compound & space group & method & remark & ΔE$_{mix}$ vs. R32 CdSnO$_3$ and R32 CdSiO$_3$ [meV/atom] \\
\hline
ordered CdSn$_{0.5}$Si$_{0.5}$O$_3$ & R3, No. 146 & revPBE+D3(BJ) & doubtful: it includes the strain energy of another functional's geometry & -18.70 \\